Compound; Symmetry; System; Functional; Remark; Isotropic ²⁹Si hyperfine coupling a [MHz]; Axial ²⁹Si hyperfine coupling b (A∥ = a + 2b) [MHz]
alpha-quartz silica; -; C–Sn defect pair (CO–SnSi), charge -1, spin 1/2, about C1 symmetry, nucleus: Si with 3 O at 1.62 to 1.65 Å and 1 C at 1.78 Å, 1.78 Å from the atom with the most spin; DD-PBE0 on HSE06 geometries; the isotropic part lacks core polarization; 44.7; -2.66
4H-silicon carbide; -; substitutional Cl impurity at the C site (ClC), 4H polytype, charge 0, spin 1/2, on the hexagonal site of C, about Cs symmetry, nucleus: Si with 3 C at 1.83 Å, 1 Cl at 2.51 Å and 3 Si at 2.63 to 2.64 Å, with the most spin; HSE06; the isotropic part lacks core polarization; -146; -47.0
silicon (Si); -; Sb–vacancy pair (SbSi–VSi), charge 0, spin 1/2, about Cs symmetry, nucleus: Si with 4 Si at 2.35 to 2.36 Å, 3.83 Å from the atom with the most spin, mean of 2 alike; DD-PBE0 on HSE06 geometries; "the ground state is unsure; the isotropic part lacks core polarization"; -24.2; -4.56
beta-Si3N4; P63/m; interstitial H, charge 0, spin 1/2, about C3h symmetry, nucleus: Si with 4 N at 1.73 to 1.74 Å, 2.68 Å from the atom with the most spin, mean of 3 alike; HSE06; "this charge is never the stable one; the isotropic part lacks core polarization"; -2.45; -0.49